Computed values

At the r²SCAN+rVV10 level, CF3COOH(ads) on a-SiO2, Si-CH3 site density 4.1 /nm² (coverage 0.69 per nm², intact) (remark: not checked against measurements; one small patch, and a learned potential made the glass) shows an adsorption energy (negative if bound) of -0.72 eV.
According to RPBE//rev-vdW-DF2, CH3CN/Ir(111) (remark: the same calculation in rev-vdW-DF2 missed its lab check) has an adsorption energy E_ads (negative = bound) of -0.39 eV and a formation energy referenced to gas-phase CH4, NH3 and H2 of 3.10 eV.